- N substituting for O at the (101) twin boundary in monoclinic HfO2, substituting on the most open O site, charge -1, one solute atom per 0.82 nm²: DFT (r2SCAN) (remark: not checked against measurements; no finite-size charge correction) segregation energy from substitutional solution in the HfO2 bulk (negative when the solute is bound) 0.19 eV